DFT results

## Fe3O3(AsO4) [R3m]
HSE06 hybrid DFT results
calculated band-gap energy: 3.88 eV

## GaHfSe3 [P-3m1]
r2SCANh results
calculated direct band gap: 2.10 eV
calculated E<sub>gap</sub> with SO coupling: 1.18 eV
ρ: 6.16 g/cc
formation energy with respect to competing phases: 2 meV/atom

## Cs<sub>3</sub>SeS<sub>4</sub> [P-1]
r2SCAN+rVV10 results
G-modulus: 6 GPa
Young's modulus E: 15 GPa

## ordered Mg<sub>0.5</sub>Cd<sub>0.5</sub>Te [P2/m]
r2SCAN meta-GGA results
calculated band-gap energy: 2.00 eV